First-principles data

At the r2SCAN+rVV10 level, the etch step ClF3(g) → ClF2 (near the surface, with no covalent bond to it) + F (on 1 Se), where the ClF2 is held as an anion (ClF3 breaking its Cl-F bond) on monolayer WSe2 (simulation box with 1.51 nm² in-plane area) (remark: charges from the smooth valence density) shows a sum of the Bader charges of the atoms from the gas phase at the TS of -0.42 e and a Bader charge summed over all atoms from the incoming gas in the adsorbed-product configuration of -1.39 e. At the r2SCAN+rVV10 level, the etch step (*O)2SiF2 + HF(g) → (*O)SiF3 + *OH (HF breaking the Si-O back bond; once the site has reacted with 1 HF) on α-quartz SiO₂(101̄0) with a vicinal silanol density of 7.6 nm⁻² (simulation box with 1.31 nm² in-plane area) (remark: charges from the smooth valence density) shows a sum of the Bader charges of the atoms from the gas phase at the TS of -0.10 e and a Bader charge summed over all atoms from the incoming gas in the adsorbed-product configuration of -0.15 e. At the r2SCAN+rVV10 level, the etch step CCl4(g) → CCl3 (near the surface, with no covalent bond to it) + Cl (on 1 Sn), where the CCl3 is held as a cation (CCl4 breaking its C-Cl bond) on clean rutile-type SnO₂(110) (simulation box with 1.29 nm² in-plane area) (remark: sensitive to the slab's thickness; charges from the smooth valence density) shows a sum of the Bader charges of the atoms from the gas phase at the TS of 0.16 e. At the r2SCAN+rVV10 level, the etch step CF3I(g) → CF3 (on 1 Ga) + I (on 1 Ga), where the CF3 is held only through its F, with no bond from its C to the surface (CF3I breaking its C-I bond) on bare GaN(10-10) (0.99 nm² cell) (remark: charges from the smooth valence density) shows a sum of the Bader charges of the atoms from the gas phase at the TS of -0.42 e. At the r2SCAN+rVV10 level, the etch step (*N)2SiF2 + H2O(g) → (*N)SiF2(OH) + *NH (H2O breaking the Si-N back bond; once the site has reacted with 1 HF; the site also has a dative bond to *NH2) on β-phase Si₃N₄ (0001) surface functionalized with fluorine at 6.0 atoms/nm² and NH at 6.0 groups/nm² (simulation box with 1.50 nm² in-plane area) (remark: other bonds change too; charges from the smooth valence density) shows a Bader charge summed over all atoms from the incoming gas in the adsorbed-product configuration of -0.36 e. According to r2SCAN+rVV10, the etch step SOCl2(g) → Cl (on 1 Mg) + SOCl (on 2 Mg and 1 O), with the surface's Mg-O parted (SOCl2 breaking its S-Cl bond) on uncovered MgO (100) crystal face (simulation box with 1.41 nm² in-plane area) (remark: charges from the smooth valence density) has a sum of the Bader charges of the atoms from the gas phase at the TS of -0.49 e and a Bader charge summed over all atoms from the incoming gas in the adsorbed-product configuration of -0.41 e. According to r2SCAN+rVV10, the etch step CHF3(g) → CHF2 (on 1 Al and 1 O) + F (on 1 Al) (CHF3 breaking its C-F bond) on pristine α-Al₂O₃(11̄02) (simulation box with 1.22 nm² in-plane area) (remark: charges from the smooth valence density) has a sum of the Bader charges of the atoms from the gas phase at the TS of -0.18 e and a Bader charge summed over all atoms from the incoming gas in the adsorbed-product configuration of -0.33 e. According to r2SCAN+rVV10, the etch step F2(g) → 2 F (together on 1 Se) (F2 breaking its F-F bond) on monolayer MoSe2 (simulation box with 1.51 nm² in-plane area) (remark: charges from the smooth valence density) has a Bader charge summed over all atoms from the incoming gas in the adsorbed-product configuration of -1.21 e. According to r2SCAN+rVV10, the etch step HBr(g) → Br (on 1 Zr) + H (on 1 O) (HBr splitting its H-Br bond, starting over Zr and O) on hydroxylated m-ZrO₂(001), bridging OH 7.5 nm⁻² (simulation box with 1.07 nm² in-plane area) (remark: charges from the smooth valence density) has a Bader charge summed over all atoms from the incoming gas in the adsorbed-product configuration of -0.03 e. According to r2SCAN+rVV10, the reaction SbH3(g) → SbH2* + H* (dissociative adsorption; SbH2 goes to the Ga atom and H to the P atom) at two bonded surface atoms (bare Ga and bare P) on bare (110) face of GaP (simulation box cross-sectional area: 1.25 nm2) (remark: charges from the smooth valence density) has a summed Bader charge of the atoms from the gas phase at the TS of 0.03 e and a Σq_Bader over the gas-derived atoms, products adsorbed of -0.51 e.